First-principles data

formula	symmetry	case	method	V/N [A^3/atom]
HfZr2S2Se4	P3m1, trigonal	+1.5% biaxial strain in the (0001) plane	rev-vdW-DF2	25